First-principles data

Within r2SCANh, Bi2CdGeO6 (Pc) is found to have a theoretical energy gap of 2.96 eV.
Within HSE06 hybrid DFT, Y2Zr5O12S (P2_1/m) is found to have a theoretical energy gap of 4.56 eV.
Cd2SiO4 (Fddd) was studied in DD-r2SCANH with spin-orbit coupling, where its theoretical energy gap equals 4.49 eV.
CdIr2S4 (Fd-3m) was studied in HSE06 hybrid DFT, where its theoretical energy gap equals 2.14 eV.
MgSi2C2 (R-3m) was studied in HSE06 with spin-orbit coupling, where its theoretical energy gap equals 0.87 eV.
Within r2SCAN meta-GGA, Ta3V10S24 (Cm) is found to have a theoretical energy gap of 0.00 eV.
Within HSE06 hybrid DFT, NaLiAl2TiSi3O12 (P2_1) is found to have a theoretical energy gap of 5.70 eV.
Within an optimally tuned hybrid with spin-orbit coupling, CdCl2 (P-3m1) is found to have a theoretical energy gap of 6.57 eV. When CdCl2 (phase not stated) is measured, the band gap is 6.7 eV (35 K, approximate, onset of interband transition above exciton peak, reflectance).
Tl4Sr8PdNb10MoO40 (P4/m) was studied in r2SCANh, where its theoretical energy gap equals 1.87 eV.
Within r2SCAN+rVV10, CaB2C2 (I4/mcm) is found to have a theoretical energy gap of 0.64 eV.
BeZr6Cl12 (R-3) was studied in HSE06 hybrid DFT, where its theoretical energy gap equals 1.66 eV.
Within HSE06 hybrid DFT, ThMo6Se8 (R-3) is found to have a theoretical energy gap of 1.23 eV.
Within HSE06 hybrid DFT, CaHfN2 (P6_3/mmc) is found to have a theoretical energy gap of 1.68 eV.
Within DD-r2SCANH with spin-orbit coupling, SrAl2Te4 (I422) is found to have a theoretical energy gap of 2.43 eV.
Mg4W3Mo2N10H2 (Cmcm) was studied in r2SCAN+rVV10, where its theoretical energy gap equals 1.06 eV.
Within r2SCAN+U, Ca3VO4 (I4/mmm) is found to have a theoretical energy gap of 2.98 eV.
antiperovskite La3InO (Pm-3m) was studied in r2SCAN meta-GGA, where its theoretical energy gap equals 0.00 eV. In the lab, it shows a band gap of 0 eV (perovskite, a metal, no gap).
Rb2Te3 (Immm) was studied in r2SCAN+rVV10, where its theoretical energy gap equals 0.89 eV.
SiN (Pnnm) was studied in HSE06 hybrid DFT, where its theoretical energy gap equals 2.63 eV.
AgMnSn6O16 (Pmmm) was studied in HSE06 hybrid DFT, where its theoretical energy gap equals 0.00 eV.
Ba4Al6O12Te (I-43m) was studied in r2SCAN meta-GGA, where its theoretical energy gap equals 3.24 eV.
Within r2SCAN meta-GGA, MnAl (I4_1/amd) is found to have a theoretical energy gap of 0.00 eV.
CsZr3Te2 (P4/mmm) was studied in rev-vdW-DF2, where its theoretical energy gap equals 0.00 eV.
Sr2ScAsO6 (Fm-3m) was studied in HSE06 hybrid DFT, where its theoretical energy gap equals 5.25 eV.
BeB31ON31 (R3m) was studied in HSE06 hybrid DFT, where its theoretical energy gap equals 5.46 eV.
Within HSE06 hybrid DFT, Sc2AuN (R-3m) is found to have a theoretical energy gap of 0.00 eV.
Within r2SCAN meta-GGA, NdHoSiO4Te (Pbcm) (remark: 4f levels left out) is found to have a theoretical energy gap of 2.39 eV.
Within HSE06 hybrid DFT, Ba2Sr2HfZr3O12 (P2_1/c) is found to have a theoretical energy gap of 5.12 eV.
Within r2SCANh, Sr8ZrTi6TeO24 (P1) is found to have a theoretical energy gap of 2.20 eV.
PbMn13SeS13 (R3) was studied in HSE06 hybrid DFT, where its theoretical energy gap equals 2.70 eV.
Within HSE06 hybrid DFT, SrB2O3F2 (P31m) is found to have a theoretical energy gap of 9.16 eV.
Within r2SCAN+U, Ti3V5O16 (Cm) is found to have a theoretical energy gap of 0.72 eV.